According to r2SCAN meta-GGA, Co2FeAl (P4/mmm, no. 123) has a mean phonon frequency (Co) of 227 cm-1, a mean phonon frequency (Fe) of 244 cm-1 and a mean phonon frequency (Al) of 320 cm-1.